Q: What does r²SCAN on HSE06 geometries give for the C_O-Kᵢ associate in alpha-quartz SiO₂ (charge state +1, total spin 1, approximate point group C1)?
A: The net unpaired spin on all carbon atoms combined is 1.68 electrons, the net unpaired spin on all potassium atoms combined is 0.03 electrons, the net unpaired spin on all oxygen atoms combined is 0.22 electrons and the net unpaired spin on all silicon atoms combined is 0.06 electrons.

Q: What does PBEsol on HSE06 geometries give for the F_C-Mg_Si associate in 4H-SiC (P6₃mc) (4H polytype, C(h) and Si(k) sites, q = 0, S = 1/2, ~C1) (remark: this charge is never the stable one)?
A: The net unpaired spin on all carbon atoms combined is 0.26 electrons, the net unpaired spin on all fluorine atoms combined is 0.10 electrons, the net unpaired spin on all magnesium atoms combined is 0.03 electrons and the net unpaired spin on all silicon atoms combined is 0.61 electrons.

Q: What does DD-PBE0 on HSE06 geometries give for C on O's site next to interstitial Li in monoclinic HfO2 (P21/c) (charge 0, spin 1/2, on the O site with 4 Hf at a mean 2.20 Å, about C1 symmetry)?
A: The net unpaired spin on all carbon atoms combined is 0.69 electrons, the net unpaired spin on all hafnium atoms combined is 0.12 electrons, the net unpaired spin on all lithium atoms combined is 0.00 electrons and the net unpaired spin on all oxygen atoms combined is 0.19 electrons.

Task: estimate the r²SCAN on HSE06 geometries result for the N_C-S_C associate in diamond (C) (charge state 0, total spin 1/2, point group approx. Cs) (remark: this charge is never the stable one).
Answer: net unpaired spin on all carbon atoms combined 0.73 electrons, net unpaired spin on all nitrogen atoms combined 0.02 electrons and net unpaired spin on all sulfur atoms combined 0.25 electrons

Task: estimate the HSE06 result for C on O's site next to Ti on Ga's site in beta-Ga2O3 (C2/m) (charge 0, spin 1/2, on the Ga site with 6 O at a mean 2.00 Å and the O site with 3 Ga at a mean 1.87 Å, about Cs symmetry) (remark: this charge is never the stable one).
Answer: net unpaired spin on all carbon atoms combined 0.69 electrons, net unpaired spin on all gallium atoms combined 0.01 electrons, net unpaired spin on all oxygen atoms combined 0.17 electrons and net unpaired spin on all titanium atoms combined 0.12 electrons

Q: What does DD-PBE0 on HSE06 geometries give for the C_Ge-Hᵢ associate in Ge (q = 0, S = 1/2, nearly C_3v, lattice parameters fixed at experimental values)?
A: The net unpaired spin on all carbon atoms combined is 0.06 electrons, the net unpaired spin on all germanium atoms combined is 0.82 electrons and the net unpaired spin on all hydrogen atoms combined is 0.12 electrons.

Q: What does r²SCAN on HSE06 geometries give for the C_O-Ti_In associate in bixbyite In₂O₃ (Ia-3) (net charge +2, electron spin 1/2, host In site with 6 bonds to O averaging 2.19 Å, symmetry close to C1)?
A: The net unpaired spin on all carbon atoms combined is 0.56 electrons, the net unpaired spin on all indium atoms combined is 0.10 electrons, the net unpaired spin on all oxygen atoms combined is 0.32 electrons and the net unpaired spin on all titanium atoms combined is 0.02 electrons.